Simulation summary

With r2SCAN, we obtain for an extra N atom in amorphous Ru72B28 (mean over cells) (remark: not checked against measurements; a most stable site has a host atom moved to another place, and a lower one may have been missed; an unconverged hop may be higher; a learned potential made the glass) a zero-point correction to the activation energy of diffusion of -0.03 eV.
With r2SCAN, we obtain for an additional O atom in a-Ti42C17N41 (averaged over cells) (remark: not checked against measurements; a most stable site has a host atom moved to another place, and a lower one may have been missed; an unconverged hop may be higher; a cell of the glass isn't fully settled; the settled glass's own saddles weren't calculated, which makes the barrier unsure; a learned potential made the glass) a zero-point correction to the activation energy of diffusion of -0.01 eV.